Simulation summary

[r2SCAN with independent particles and HSE06's gap, where absorption reaches 1 per μm] HfMoO7Ti (#63), gap: HSE06, wavelength: 589, thickness: 500 (remark: by direct transitions alone, 0.74 eV above the indirect gap): photon energy at α = 1 × 10⁴ cm⁻¹ = 2.15 eV